Relaxed structures from a DFT study of the reaction H2S(g) → SH* + H* (dissociative adsorption) at the two atoms of one dimer (bare As and bare As) on clean InAs(001)-β2(2×4)

They can include metastable forms and reference structures, such as a clean host or a free molecule. Learned potentials proposed many of the starting structures, and made any amorphous part.

A slab (As56H26In44S), relaxed in r2SCAN+rVV10 with the first 56 atoms held:
127
Lattice="17.2042 0 0 0 17.2042 0 0 0 27.5" pbc="T T F"
H 0.987 0 6
H 3.314 0 6
H 7.615 0 6
H 9.589 0 6
H 11.916 0 6
H 16.217 0 6
H 3.314 4.301 6
H 5.288 4.301 6
H 7.615 4.301 6
H 11.916 4.301 6
H 13.89 4.301 6
H 16.217 4.301 6
H 0.987 8.602 6
H 3.314 8.602 6
H 7.615 8.602 6
H 9.589 8.602 6
H 11.916 8.602 6
H 16.217 8.602 6
H 3.314 12.903 6
H 5.288 12.903 6
H 7.615 12.903 6
H 11.916 12.903 6
H 13.89 12.903 6
H 16.217 12.903 6
As 2.15 0 6.994
As 6.452 0 6.994
As 10.753 0 6.994
As 15.054 0 6.994
As 2.15 4.301 6.994
As 6.452 4.301 6.994
As 10.753 4.301 6.994
As 15.054 4.301 6.994
As 2.15 8.602 6.994
As 6.452 8.602 6.994
As 10.753 8.602 6.994
As 15.054 8.602 6.994
As 2.15 12.903 6.994
As 6.452 12.903 6.994
As 10.753 12.903 6.994
As 15.054 12.903 6.994
In 2.15 2.15 8.514
In 6.452 2.15 8.514
In 10.753 2.15 8.514
In 15.054 2.15 8.514
In 2.15 6.452 8.514
In 6.452 6.452 8.514
In 10.753 6.452 8.514
In 15.054 6.452 8.514
In 2.15 10.753 8.514
In 6.452 10.753 8.514
In 10.753 10.753 8.514
In 15.054 10.753 8.514
In 2.15 15.054 8.514
In 6.452 15.054 8.514
In 10.753 15.054 8.514
In 15.054 15.054 8.514
As 12.897 2.109 9.969
As 4.325 2.179 10.026
As 0.049 2.252 9.964
As 8.621 2.258 10.019
As 4.326 6.423 10.029
As 8.622 6.362 10.027
As 12.895 10.71 9.969
As 4.325 10.779 10.027
As 0.047 10.855 9.967
As 8.621 10.858 10.019
As 8.621 14.944 10.024
As 4.325 15.023 10.029
As 12.971 6.435 10.132
As 17.192 6.403 10.128
As 12.97 15.049 10.135
As 17.191 15.017 10.131
In 8.695 -0.001 11.35
In 8.708 8.616 11.376
In 4.384 0 11.46
In 16.98 0.125 11.476
In 4.393 8.601 11.465
In 17.012 8.714 11.46
In 13.326 0.076 11.559
In 13.159 4.175 11.603
In 4.439 4.299 11.634
In 13.297 8.665 11.553
In 13.123 12.786 11.597
In 4.442 12.9 11.635
In 17.14 4.221 11.706
In 8.674 4.306 11.699
In 17.165 12.833 11.701
In 8.671 12.893 11.712
As 2.096 0.008 12.84
As 6.569 0 12.846
As 10.943 0.012 12.793
As 2.106 8.607 12.847
As 10.945 8.612 12.815
As 6.573 8.604 12.856
As 2.257 4.296 13.207
As 10.88 4.295 13.217
As 15.184 9.503 13.221
As 15.116 12.009 13.218
As 2.261 12.898 13.214
As 10.869 12.895 13.214
As 15.175 0.911 13.262
As 15.119 3.413 13.255
As 6.538 4.3 13.327
As 6.535 12.893 13.332
In 2.9 1.986 14.335
In 10.193 1.987 14.322
In 2.904 6.61 14.324
In 10.189 6.612 14.311
In 2.905 10.587 14.344
In 2.9 15.222 14.319
In 10.207 15.22 14.295
In 10.413 10.579 14.469
In 6.558 15.29 14.644
In 6.557 1.905 14.653
In 6.563 6.694 14.658
In 6.578 10.5 14.673
H 13.457 9.668 15.237
H 13.435 11.58 15.243
S 12.798 10.613 15.958
As 4.469 1.236 16.248
As 4.463 7.355 16.244
As 4.467 15.958 16.237
As 8.656 15.95 16.236
As 8.647 1.229 16.251
As 8.656 7.367 16.255
As 4.467 9.84 16.252
As 8.651 9.853 16.257

A slab (As56H26In44S), relaxed in r2SCAN+rVV10 with the first 56 atoms held:
127
Lattice="17.2042 0 0 0 17.2042 0 0 0 27.5" pbc="T T F"
H 0.987 0 6
H 3.314 0 6
H 7.615 0 6
H 9.589 0 6
H 11.916 0 6
H 16.217 0 6
H 3.314 4.301 6
H 5.288 4.301 6
H 7.615 4.301 6
H 11.916 4.301 6
H 13.89 4.301 6
H 16.217 4.301 6
H 0.987 8.602 6
H 3.314 8.602 6
H 7.615 8.602 6
H 9.589 8.602 6
H 11.916 8.602 6
H 16.217 8.602 6
H 3.314 12.903 6
H 5.288 12.903 6
H 7.615 12.903 6
H 11.916 12.903 6
H 13.89 12.903 6
H 16.217 12.903 6
As 2.15 0 6.994
As 6.452 0 6.994
As 10.753 0 6.994
As 15.054 0 6.994
As 2.15 4.301 6.994
As 6.452 4.301 6.994
As 10.753 4.301 6.994
As 15.054 4.301 6.994
As 2.15 8.602 6.994
As 6.452 8.602 6.994
As 10.753 8.602 6.994
As 15.054 8.602 6.994
As 2.15 12.903 6.994
As 6.452 12.903 6.994
As 10.753 12.903 6.994
As 15.054 12.903 6.994
In 2.15 2.15 8.514
In 6.452 2.15 8.514
In 10.753 2.15 8.514
In 15.054 2.15 8.514
In 2.15 6.452 8.514
In 6.452 6.452 8.514
In 10.753 6.452 8.514
In 15.054 6.452 8.514
In 2.15 10.753 8.514
In 6.452 10.753 8.514
In 10.753 10.753 8.514
In 15.054 10.753 8.514
In 2.15 15.054 8.514
In 6.452 15.054 8.514
In 10.753 15.054 8.514
In 15.054 15.054 8.514
As 12.897 2.098 9.966
As 4.325 2.18 10.027
As 0.048 2.255 9.968
As 8.62 2.259 10.019
As 8.62 6.344 10.019
As 4.326 6.423 10.031
As 12.899 10.727 9.963
As 4.326 10.776 10.028
As 0.047 10.851 9.969
As 8.619 10.855 10.016
As 8.621 14.95 10.021
As 4.326 15.021 10.03
As 12.968 6.442 10.131
As 17.193 6.412 10.127
As 12.974 15.047 10.142
As 17.189 15.016 10.137
In 8.695 0.003 11.352
In 8.69 8.598 11.354
In 4.382 -0.001 11.46
In 16.976 0.13 11.482
In 4.387 8.6 11.471
In 13.301 8.685 11.536
In 16.998 8.717 11.475
In 13.329 0.075 11.569
In 13.131 4.17 11.586
In 4.441 4.3 11.638
In 13.162 12.784 11.61
In 4.439 12.897 11.636
In 17.153 4.233 11.701
In 8.668 4.304 11.708
In 17.136 12.822 11.708
In 8.675 12.899 11.699
As 2.095 0.008 12.842
As 10.934 8.617 12.767
As 6.568 17.202 12.846
As 10.943 17.196 12.795
As 2.103 8.606 12.858
As 6.574 8.595 12.855
As 15.112 3.447 13.235
As 2.261 4.301 13.215
As 10.873 4.28 13.195
As 15.167 9.49 13.243
As 2.257 12.895 13.209
As 10.881 12.896 13.215
As 15.171 0.939 13.273
As 6.538 4.301 13.332
As 15.116 11.996 13.266
As 6.542 12.894 13.327
In 2.904 1.985 14.337
In 10.207 1.977 14.314
In 2.929 6.614 14.33
In 2.916 10.59 14.343
In 10.199 10.585 14.314
In 2.898 15.216 14.316
In 10.194 15.211 14.309
In 10.448 6.627 14.395
In 6.558 15.291 14.646
In 6.56 1.905 14.651
In 6.615 6.692 14.667
In 6.584 10.498 14.662
H 13.61 5.657 14.799
H 13.634 7.623 14.815
S 13.089 6.637 15.571
As 4.473 1.23 16.247
As 8.654 1.236 16.246
As 8.718 7.323 16.232
As 4.498 7.358 16.241
As 4.465 15.951 16.235
As 8.65 15.957 16.246
As 4.49 9.843 16.251
As 8.683 9.809 16.257

A slab (As56H26In44S), relaxed in r2SCAN+rVV10 with the first 56 atoms held:
127
Lattice="17.2042 0 0 0 17.2042 0 0 0 27.5" pbc="T T F"
H 0.987 0 6
H 3.314 0 6
H 7.615 0 6
H 9.589 0 6
H 11.916 0 6
H 16.217 0 6
H 3.314 4.301 6
H 5.288 4.301 6
H 7.615 4.301 6
H 11.916 4.301 6
H 13.89 4.301 6
H 16.217 4.301 6
H 0.987 8.602 6
H 3.314 8.602 6
H 7.615 8.602 6
H 9.589 8.602 6
H 11.916 8.602 6
H 16.217 8.602 6
H 3.314 12.903 6
H 5.288 12.903 6
H 7.615 12.903 6
H 11.916 12.903 6
H 13.89 12.903 6
H 16.217 12.903 6
As 2.15 0 6.994
As 6.452 0 6.994
As 10.753 0 6.994
As 15.054 0 6.994
As 2.15 4.301 6.994
As 6.452 4.301 6.994
As 10.753 4.301 6.994
As 15.054 4.301 6.994
As 2.15 8.602 6.994
As 6.452 8.602 6.994
As 10.753 8.602 6.994
As 15.054 8.602 6.994
As 2.15 12.903 6.994
As 6.452 12.903 6.994
As 10.753 12.903 6.994
As 15.054 12.903 6.994
In 2.15 2.15 8.514
In 6.452 2.15 8.514
In 10.753 2.15 8.514
In 15.054 2.15 8.514
In 2.15 6.452 8.514
In 6.452 6.452 8.514
In 10.753 6.452 8.514
In 15.054 6.452 8.514
In 2.15 10.753 8.514
In 6.452 10.753 8.514
In 10.753 10.753 8.514
In 15.054 10.753 8.514
In 2.15 15.054 8.514
In 6.452 15.054 8.514
In 10.753 15.054 8.514
In 15.054 15.054 8.514
As 12.897 2.105 9.969
As 0.049 2.248 9.965
As 4.326 2.181 10.026
As 8.621 2.265 10.021
As 8.62 6.345 10.018
As 4.326 6.425 10.031
As 12.898 10.725 9.964
As 0.047 10.846 9.97
As 4.325 10.778 10.029
As 8.618 10.862 10.014
As 4.326 15.024 10.03
As 8.621 14.957 10.022
As 12.97 6.435 10.134
As 17.193 6.405 10.128
As 12.973 15.045 10.141
As 17.19 15.007 10.135
In 8.683 8.603 11.344
In 8.698 0.011 11.354
In 4.384 0.002 11.461
In 16.98 0.119 11.475
In 4.384 8.602 11.472
In 13.299 8.68 11.534
In 16.995 8.71 11.473
In 13.33 0.074 11.561
In 13.15 4.169 11.605
In 4.444 4.301 11.635
In 13.161 12.782 11.609
In 4.436 12.9 11.635
In 17.144 4.222 11.702
In 8.685 4.31 11.713
In 17.135 12.817 11.71
In 8.672 12.906 11.699
As 2.096 0.008 12.841
As 6.57 0.002 12.847
As 10.946 0.005 12.797
As 10.923 8.624 12.758
As 2.098 8.609 12.857
As 6.572 8.599 12.855
As 2.261 4.301 13.206
As 10.888 4.299 13.21
As 15.162 9.484 13.243
As 2.255 12.898 13.212
As 10.879 12.903 13.215
As 15.177 0.917 13.264
As 15.122 3.42 13.251
As 6.544 4.304 13.327
As 15.113 11.991 13.267
As 6.539 12.9 13.329
In 2.903 1.989 14.332
In 10.215 1.991 14.32
In 2.916 6.612 14.324
In 2.913 10.592 14.344
In 10.187 10.591 14.304
In 2.9 15.22 14.318
In 10.193 15.222 14.306
In 10.409 6.646 14.39
In 6.563 1.911 14.649
In 6.557 15.298 14.65
In 6.595 6.693 14.663
In 6.574 10.503 14.661
H 13.553 7.712 14.884
S 12.937 6.871 15.755
As 4.472 1.245 16.244
As 8.656 1.243 16.246
As 4.483 7.349 16.239
As 8.69 7.333 16.234
As 4.464 15.966 16.238
As 8.651 15.965 16.246
As 4.483 9.835 16.252
As 8.677 9.818 16.255
H 12.509 7.893 16.517
